Simulation summary

formula & symmetry & case & theory & remark & result \\
\hline
O vacancy near the interface of SiO$_{2}$ on polar GaN surfaces & - & 1.2 Å into the amorphous SiO2 from interface 1, the Ga face, (0001), of GaN against SiO2, total charge +2, reaction: H in the O vacancy + H on a nearby anion → the vacancy + H2 & r2SCAN + transition-state theory with a kT/h prefactor & one path at one site in one model; an end point may not be fully relaxed; not checked against measurements & decadic logarithm of the forward rate constant in 1/s, corrected for zero-point energy, at 125 °C 7.8; decadic logarithm of the forward rate constant in 1/s, corrected for zero-point energy, at 400 °C 10.1; log10 k$_{r}$ (s⁻¹, ZPE-corrected, T = 125 °C) 3.3; log10 k$_{r}$ (s⁻¹, ZPE-corrected, T = 400 °C) 7.5 \\
anatase TiO$_{2}$(001) hydroxylated to 4.7 terminal OH groups/nm² & - & C atom (in CH3O3S; bonded to 3 H and S) of reacted MeSO3H (split into CH3O3S (on Ti) and H (on O)), coverage 0.78 per nm² & HSE06 ΔSCF on r2SCAN+rVV10 geometries & not checked against measurements; the real surface's full reconstruction is left out; other products may be lower & C 1s core-level shift relative to C bonded to 3 H and S in gas-phase MeSO3H -0.46 eV \\
short-circuited Rh(111)/Hf$_{0.5}$Zr$_{0.5}$O$_{2}$(111)/Rh(111) capacitor with the film in the ferroelectric Pca2_1 phase & - & 6 cation planes thick, ordered alloy, fcc Rh strained to fit the film, abrupt single-domain model, polarization counted from cubic fluorite, polarized from bottom to top, with one O vacancy just under cation plane 3 from the bottom (by its place in the cubic fluorite), on a site that is threefold in the bulk, one per 45 Å², neutral cell & PBEsol with a finer k-mesh on r2SCAN+rVV10 geometries & not checked against measurements; includes a local reversal of the film's polarization; the defect may be spread over several sites; includes a change in the film far from the defect; includes a slide or shear of the stack; includes the electrode's rearranging & vacancy creation energy referred to O$_{2}$ at 0 K, with no correction 4.29 eV \\
cubic cobalt monosilicide (CoSi) & P2$_{1}$3, #198 & free-standing 1.86 nm thick (110) film, 36 atomic layers, both faces Si-terminated and cut 0.58 Å above the next Co/Si layer & RPBE on rescaled r2SCAN geometries & this method missed its lab check on elements' work functions & work function Φ 4.90 eV \\
monoclinic HfO2 & P21/c & Si on Hf's site next to interstitial H, net spin 1 μB at charge 0 and 0 μB at charge -1 & DD-r2SCAN & one charge is never the lowest (negative U) & (0/−1) defect level above the top of the valence band 2.83 eV; (0/−1) defect level below the bottom of the conduction band 3.75 eV \\
bare Si0.5Ge0.5(100), with buckled dimers (p(2×2)) & - & one impact of a neutral 35 eV Ar atom, incident along the normal, aimed at a point 0.1 Å from the highest atom, which is Ge, on a line that passes 0.09 Å from Ge at the top and 1.84 Å from Ge 1.7 Å below the top, slab at 0 K & r2SCAN molecular dynamics & the slab is thin for this impact; one trajectory, not a mean & kinetic energy of the retained atoms at the end of the 486 fs run 5.32 eV; net potential energy gained by the end of the 486 fs simulation 12.52 eV; heat carried away to the surrounding material via damping during the entire 486 fs simulation 14.46 eV \\
amorphous Ga2O3 & - & reaction Ga-O + HF → Ga-F + H-O of one molecule with one Ga-O bond, at one 1.79 Å bond picked for a low transition state, with the attacked Ga bonded to 4 O, and the leaving O to 2 Ga at an angle of 103° to the bond & r2SCAN+rVV10 & this method missed its lab check on reaction energies; a learned potential made the glass; other bonds change too; the search is unsure in glasses with a metal; the molecule falls apart with next to no barrier; the attacked bond doesn't fully break & energy change on reaction, starting from the free gas and the gas-free glass (negative when favoured) -1.58 eV \\
carbon at a Σ5 (001) twist boundary in body-centered cubic tungsten & - & interstitial, 1.99 solute atoms per nm² & PBEsol + Landauer transport & the same calculation in r2SCAN missed its lab check on pure metals' clean boundaries; may not be converged & increase in resistance-area product over the clean boundary -0.060 fΩ m²; resistance-area product 1.83 fΩ m²; mean electron reflection probability 63.9 %; Landauer conductance per unit area 0.3482 ×10¹⁵ S/m² \\
In-Ga-Zn oxide (amorphous, 1:1:2 metal atomic ratio) & - & O atom (bonded to 1 In, 1 Ga and 1 Zn; 3.41 Å from the defect) at interstitial H (charge -1; as H on metal; nearest metals Zn at 1.6 Å, Ga at 1.7 Å, Ga at 3.5 Å, In at 3.5 Å and In at 3.6 Å) & DFT-r2SCAN & such values missed their lab check; a learned potential made the glass; usually not the lowest form at this charge & C_Q(¹⁷O) 4.84 MHz; EFG asymmetry parameter η 0.80 \\
loss of N(CH$_{3}$)$_{2}$ from Ti(N(CH$_{3}$)$_{2}$)2Cl$_{2}$* to give Ti(N(CH$_{3}$)$_{2}$)Cl$_{2}$* + N(CH$_{3}$)$_{2}$* on Si/Ti-terminated Ti$_{5}$Si$_{3}$(0001) & - & - & rev-vdW-DF2 & the program warned about an electronic state; the barrier may be far too high, as the path may not begin at the reactant's lowest pose; it probably has a faster way to split & length of the breaking Ti-N bond in the transition state 2.70 angstrom; magnitude of the imaginary vibrational wavenumber at the saddle point, slab kept rigid 94 1/cm; transition-state net Bader charge of the adsorbate -0.73 e; zero-point energy correction to the forward activation energy -0.07 eV \\
bare NiSi(010), in the setting Pnma, whose b is the shortest axis & - & C atom (bonded to 3 H and Si; one of 6 alike) of intact adsorbed SiMe3(NHSiMe3), coverage 0.44 per nm² & r2SCAN on r2SCAN+rVV10 geometries & the thin slab distorts; the surface is metastable, as it has a lower form; at best metastable, as a reacted form is lower & Bader charge on C in the ground state -0.78 e; final-state Bader charge of C, including the core-hole charge -1.46 e; extra electrons in the adsorbate's Bader volumes with the core hole relative to the ground state (overestimate of charge transfer) 0.32; peak-to-peak variation of the initial-state carbon 1s shift among like atoms 0.16 eV \\
thermal ALD of Cu on Cu(111) from Cu(hfac)2, then CH3CH2I, then H2 & - & doses: 10 Pa for 2 s then 100 Pa for 10 s then 100 Pa for 10 s, with 5 s purges, hfac: hexafluoroacetylacetonate & a mean-field microkinetic model on optB88-vdW//rev-vdW-DF2 (worse than guessing on published processes) & this model missed its lab check; the precursor already loosens a ligand as it lands; the model has no sink for the precursor's carbon, so any that stays limits growth; no growth of Cu, with solid C favoured; that may be false, as this functional puts deposition too far uphill; a gap in growth may be false, as a full layer can jam in the model & net Cu loading per cycle at T = 200 °C 0.021 atoms/nm² \\
gas-phase protolysis Hf(N(CH3)2)3Cp + HCl → Hf(N(CH3)2)2CpCl + HN(CH3)2 & - & - & PW6B95-D3(BJ)//ωB97X-D3(BJ) & the same calculation in ωB97M-V missed its lab check on transition metals' reaction enthalpies & Δ$_{r}$H(298 K) -117.6 kJ mol⁻¹ \\
low quartz (silicon dioxide) & - & Al at the Si position neighboring Al at the Si position (Al$_{Si}$–Al$_{Si}$), in its lowest form at each charge & DD-r2SCAN & the supercell may bias an open shell's anisotropy; not checked against measurements & ∂E^f/∂ε$_{biax}$, (001) plane, tensile ε > 0, q = -1, E$_{F}$ = VBM -90 meV/%; strain sensitivity of the defect formation energy under [100] uniaxial tensile stress, signed minimum over orientations (q = -1, Fermi level at VBM) -53 meV/%; maximum strain derivative of the defect formation energy over orientations, uniaxial tension along [100], charge state -1, Fermi level at the VBM -31 meV/% \\
ZrSe$_{2}$ under ZrSSe (S-Zr-Se from the bottom), AbC CaB-stacked bilayer & - & sites lettered from the bottom, anions in capitals, strained to a common lattice & optB86b-vdW & not checked against measurements; sensitive to the choice of valence shells & stacking energy relative to AbC AbC 82.29 meV per unit cell; interlayer spacing d (between the facing atomic planes) 3.514 angstrom \\
gaseous YH(OEt)2 & - & name: diethoxohydridoyttrium & G0W0@ωB97X-D3(BJ)//ωB97X-D3(BJ) & not checked against measurements & vertical ionization energy from occupied level 7 (counted from the HOMO, degenerate levels as one) 15.2 eV; vertical ionization energy from occupied level 8 (counted from the HOMO, degenerate levels as one) 15.6 eV; vertical ionization energy from occupied level 9 (counted from the HOMO, degenerate levels as one) 15.9 eV; vertical ionization energy from occupied level 10 (counted from the HOMO, degenerate levels as one) 20.0 eV; vertical ionization energy from occupied level 11 (counted from the HOMO, degenerate levels as one) 23.7 eV; vertical ionization energy from occupied level 12 (counted from the HOMO, degenerate levels as one) 29.2 eV \\